Calculated properties

- Al1 Mg1 Ni2 (P4/mmm, No. 123): r2SCAN meta-GGA electrical resistivity at 300 K 6.7 μΩ·cm
- Mo2 Nb1 Si8 W1 (Pmmm, No. 47): PET-OMat-S (machine-learned potential) VRH shear modulus G 155.4 GPa, modulus of elasticity (Hill average) 369.2 GPa, Poisson's ratio (Voigt–Reuss–Hill average) 0.188, polycrystalline longitudinal elastic wave velocity v_l 7.654 km/s, isotropic aggregate V_S 4.745 km/s, Debye temperature (elastic) 647.8 K
- Ba1 F6 V2 (P3̄1m, No. 162): PBEsol+SOC (remark: not the ground state) highest spin moment of any atom 2.668 μB, highest atom-resolved orbital moment m_L in absolute value 0.044 μB
- N1 Ti3 (P6₃22, No. 182): HSE06 hybrid DFT minimum optical phonon frequency ω_min at the Γ point (imaginary modes negative) 150.8 cm-1
- Zr2N2O (I4/mmm): DFT (PBEsol) VRH shear modulus G 38.72 GPa, modulus of elasticity (Hill average) 107.3 GPa, C11 189.8 GPa, C12 131.6 GPa, C13 128.0 GPa
- In1 Sn1 Ti6 (P6̄m2, No. 187): DFT-LDA minimum optical phonon frequency ω_min at the Γ point (imaginary modes negative) 82.42 cm-1
- Ag1 Cd1 Ge1 Na1 Se4 (I4̄, No. 82), +1% uniaxial deformation along [100]: GW (G0W0 from HSE06) calculated minimum vertical band gap 2.215 eV
- Cd1 In2 O6 Zn2 (R3m, No. 160), +3% equibiaxial strain in (112̄0), other strain components zero: DSH calculated minimum vertical band gap 2.648 eV
- Ag1 Zr3 (Pm3̄n, No. 223): HSE06 hybrid DFT (remark: doubtful: it includes the strain energy of another functional's geometry) enthalpy of formation 0.02 eV/atom
- Co6 Ga3 Nb1 Ta2 (Immm, No. 71): r2SCAN meta-GGA calculated bandgap 0.00 eV
- B2 N1 P1 (I4̄2d, No. 122), at p = 3 GPa: PET-MAD-S 1.6 (machine-learned potential) mean atomic volume 8.5 Å3/atom
- Zr6Zn2P (P-62m): PET-MAD-S 1.6 (machine-learned potential) enthalpy of formation -0.53 eV/atom
- defect chalcopyrite CdAl₂Te₄: vdW-DF-cx mean atomic volume 32.5 Å3/atom
- Rh2 W1 (Immm, No. 71): r2SCAN meta-GGA mean atomic volume 14.3 Å3/atom
- Ir1 N2 Sn1 Sr2 (Pmmm, No. 47): r²SCAN+rVV10 enthalpy of formation -0.63 eV/atom
- Cd3 Hg2 Se7 Zn2 (R3m, No. 160): DFT (PBEsol) mean atomic volume 26.6 Å3/atom